First-principles data

Within r2SCAN meta-GGA, Hf2RhPt (Pmc21) is found to have an ω<sub>p</sub> of 3.23 eV, a square root of the mean-square Fermi velocity of 3.12 ×10⁵ m/s, a ρλ of 16.0 ×10⁻¹⁶ Ω m², a ħω_p,min of 3.10 eV, a maximum plasma frequency of 3.40 eV and a product of resistivity and electron mean free path along the most favourable axis of 14.2 ×10⁻¹⁶ Ω m².
Within r2SCAN meta-GGA, In<sub>3</sub>Pt<sub>2</sub>TiSc<sub>2</sub> (#38) is found to have an ω<sub>p</sub> of 3.76 eV, a square root of the mean-square Fermi velocity of 4.96 ×10⁵ m/s, a ρλ of 18.2 ×10⁻¹⁶ Ω m², a ħω_p,min of 2.32 eV, a maximum plasma frequency of 5.45 eV and a product of resistivity and electron mean free path along the most favourable axis of 9.64 ×10⁻¹⁶ Ω m².
ditantalum silicide (#140) was studied in r2SCAN meta-GGA, where its ω<sub>p</sub> equals 3.60 eV, its square root of the mean-square Fermi velocity equals 4.08 ×10⁵ m/s, its ρλ equals 16.8 ×10⁻¹⁶ Ω m², its ħω_p,min equals 3.32 eV, its maximum plasma frequency equals 4.10 eV and its product of resistivity and electron mean free path along the most favourable axis equals 14.3 ×10⁻¹⁶ Ω m².
Hf<sub>3</sub>Po<sub>2</sub> (#139) was studied in r2SCAN+rVV10, where its ω<sub>p</sub> equals 2.97 eV, its square root of the mean-square Fermi velocity equals 3.83 ×10⁵ m/s, its ρλ equals 23.1 ×10⁻¹⁶ Ω m², its ħω_p,min equals 1.18 eV, its maximum plasma frequency equals 3.54 eV and its product of resistivity and electron mean free path along the most favourable axis equals 16.6 ×10⁻¹⁶ Ω m².
HfAgIn (Cmcm) was studied in r2SCAN meta-GGA, where its ω<sub>p</sub> equals 3.83 eV, its square root of the mean-square Fermi velocity equals 5.51 ×10⁵ m/s, its ρλ equals 19.5 ×10⁻¹⁶ Ω m², its ħω_p,min equals 2.66 eV, its maximum plasma frequency equals 4.76 eV and its product of resistivity and electron mean free path along the most favourable axis equals 13.3 ×10⁻¹⁶ Ω m².
Within r2SCAN meta-GGA, Mo<sub>2</sub>Nb<sub>3</sub>Ti<sub>2</sub> (#12) is found to have an ω<sub>p</sub> of 4.66 eV, a square root of the mean-square Fermi velocity of 3.51 ×10⁵ m/s, a ρλ of 8.74 ×10⁻¹⁶ Ω m², a ħω_p,min of 3.70 eV, a maximum plasma frequency of 5.57 eV and a product of resistivity and electron mean free path along the most favourable axis of 5.94 ×10⁻¹⁶ Ω m².
Within r2SCAN meta-GGA, Cu<sub>3</sub>Ti<sub>4</sub>Sc<sub>2</sub>N<sub>3</sub> (#15) is found to have an ω<sub>p</sub> of 2.73 eV, a square root of the mean-square Fermi velocity of 2.36 ×10⁵ m/s, a ρλ of 17.2 ×10⁻¹⁶ Ω m², a ħω_p,min of 1.96 eV, a maximum plasma frequency of 3.10 eV and a product of resistivity and electron mean free path along the most favourable axis of 13.6 ×10⁻¹⁶ Ω m².
Within r2SCAN meta-GGA, Ti<sub>5</sub>BBi<sub>3</sub> (#193) is found to have an ω<sub>p</sub> of 1.80 eV, a square root of the mean-square Fermi velocity of 2.56 ×10⁵ m/s, a ρλ of 40.2 ×10⁻¹⁶ Ω m², a ħω_p,min of 1.69 eV, a maximum plasma frequency of 2.00 eV and a product of resistivity and electron mean free path along the most favourable axis of 32.2 ×10⁻¹⁶ Ω m².
AgNi<sub>2</sub>La<sub>5</sub> (#140) was studied in r2SCAN meta-GGA, where its ω<sub>p</sub> equals 2.31 eV, its square root of the mean-square Fermi velocity equals 2.43 ×10⁵ m/s, its ρλ equals 25.2 ×10⁻¹⁶ Ω m², its ħω_p,min equals 2.30 eV, its maximum plasma frequency equals 2.32 eV and its product of resistivity and electron mean free path along the most favourable axis equals 24.6 ×10⁻¹⁶ Ω m².
Co3O5F (P2/m) was studied in r2SCAN+U, where its ω<sub>p</sub> equals 1.40 eV, its square root of the mean-square Fermi velocity equals 1.64 ×10⁵ m/s, its ρλ equals 45.2 ×10⁻¹⁶ Ω m², its ħω_p,min equals 1.06 eV, its maximum plasma frequency equals 1.77 eV and its product of resistivity and electron mean free path along the most favourable axis equals 33.7 ×10⁻¹⁶ Ω m².
Within r2SCAN meta-GGA, Ir<sub>5</sub>Cr<sub>3</sub> (#139) is found to have an ω<sub>p</sub> of 4.44 eV, a square root of the mean-square Fermi velocity of 3.95 ×10⁵ m/s, a ρλ of 10.6 ×10⁻¹⁶ Ω m², a ħω_p,min of 2.90 eV, a maximum plasma frequency of 5.03 eV and a product of resistivity and electron mean free path along the most favourable axis of 8.35 ×10⁻¹⁶ Ω m².
IrY<sub>2</sub>GeSi (#12) was studied in r2SCAN meta-GGA, where its ω<sub>p</sub> equals 2.30 eV, its square root of the mean-square Fermi velocity equals 3.22 ×10⁵ m/s, its ρλ equals 32.4 ×10⁻¹⁶ Ω m², its ħω_p,min equals 1.99 eV, its maximum plasma frequency equals 2.45 eV and its product of resistivity and electron mean free path along the most favourable axis equals 27.9 ×10⁻¹⁶ Ω m².